Computed values

At the r2SCAN+rVV10 level, ZrWTe4 (space group P-1) shows a formation energy from the elements of -0.5 eV/atom. According to r2SCAN+rVV10, Zn3SnSe5 (space group C222_1) has a formation energy from the elements of -0.7 eV/atom. At the r²SCAN level, Ti4RuGe (space group C2/m) shows a formation energy from the elements of -0.5 eV/atom. According to r²SCAN, LuIrO4 (space group P2_1/c) has a formation energy from the elements of -2.0 eV/atom. According to r²SCAN, Ca3TiO5 (space group R-3m) has a formation energy from the elements of -3.3 eV/atom. At the r²SCAN level, YTiBO5 (space group P-1) (spin polarisation off) shows a formation energy from the elements of -3.3 eV/atom. According to r2SCAN+rVV10, Mn2Au3Sb3 (space group P1) has a formation energy from the elements of -0.2 eV/atom. At the optB86b-vdW level, W4Sb2Se11 (space group P312) shows a formation energy from the elements of -0.4 eV/atom. According to r²SCAN, NbInSn (space group P21/c) has a formation energy from the elements of -0.1 eV/atom. According to r2SCAN+rVV10, Sb2SiS6 (space group C2) has a formation energy from the elements of -0.4 eV/atom. According to r²SCAN, Tl2MoO6 (space group P6_3/mcm) has a formation energy from the elements of -1.1 eV/atom. At the r²SCAN level, Al2Ge3N4 (space group Pca2_1) shows a formation energy from the elements of -0.7 eV/atom. At the r2SCAN+rVV10 level, Cs4Rb4AuTl6In5 (space group R-3) shows a formation energy from the elements of -0.3 eV/atom. According to r2SCAN+rVV10, BiP2O6F (space group P2_1/c) has a formation energy from the elements of -2.3 eV/atom. At the r²SCAN level, GeRuO3 (space group Cm) shows a formation energy from the elements of -1.4 eV/atom. At the r2SCAN+U level, La2FeVO6 (space group C2/m) shows a formation energy from the elements of -3.0 eV/atom.